{"compound": "Mg2AlCr3S8", "space_group": "R-3m", "method": "spin-polarised G₀W₀@HSE06 (with r2SCAN+U's spin-orbit coupling added)", "CBM spin splitting (G0W0+SOC, HSE06 starting point) [eV]": 0.00, "G0W0(HSE06) quasiparticle gap including SOC [eV]": 3.50, "offset of the lowest unoccupied d level above the conduction band edge from HSE06-based G₀W₀ including spin-orbit coupling [eV]": 0.00}
{"compound": "PtVO4", "space_group": "I41md", "method": "spin-polarised G₀W₀@HSE06 (with r2SCAN+U's spin-orbit coupling added)", "CBM spin splitting (G0W0+SOC, HSE06 starting point) [eV]": 0.00, "G0W0(HSE06) quasiparticle gap including SOC [eV]": 1.86, "offset of the lowest unoccupied d level above the conduction band edge from HSE06-based G₀W₀ including spin-orbit coupling [eV]": 0.00}
{"compound": "V4O7F5", "space_group": "P1", "method": "spin-polarised G₀W₀@HSE06 (with r2SCAN+U's spin-orbit coupling added)", "CBM spin splitting (G0W0+SOC, HSE06 starting point) [eV]": 0.00, "G0W0(HSE06) quasiparticle gap including SOC [eV]": 2.91, "offset of the lowest unoccupied d level above the conduction band edge from HSE06-based G₀W₀ including spin-orbit coupling [eV]": 0.00}
{"compound": "SrNi4O8", "space_group": "R-3m", "method": "spin-polarised G₀W₀@HSE06 (with r2SCAN+U's spin-orbit coupling added)", "CBM spin splitting (G0W0+SOC, HSE06 starting point) [eV]": 0.00, "G0W0(HSE06) quasiparticle gap including SOC [eV]": 2.17, "offset of the lowest unoccupied d level above the conduction band edge from HSE06-based G₀W₀ including spin-orbit coupling [eV]": 0.00}
{"compound": "Mg2FeO4", "space_group": "Cmmm", "method": "spin-polarised G₀W₀@HSE06 (with r2SCAN+U's spin-orbit coupling added)", "CBM spin splitting (G0W0+SOC, HSE06 starting point) [eV]": 0.00, "G0W0(HSE06) quasiparticle gap including SOC [eV]": 3.40, "offset of the lowest unoccupied d level above the conduction band edge from HSE06-based G₀W₀ including spin-orbit coupling [eV]": 0.00}
{"compound": "Ba2CuF6", "space_group": "Cmce", "method": "spin-polarised G₀W₀@HSE06 (with r2SCAN+U's spin-orbit coupling added)", "CBM spin splitting (G0W0+SOC, HSE06 starting point) [eV]": 1.69, "G0W0(HSE06) quasiparticle gap including SOC [eV]": 6.82, "offset of the lowest unoccupied d level above the conduction band edge from HSE06-based G₀W₀ including spin-orbit coupling [eV]": 0.00}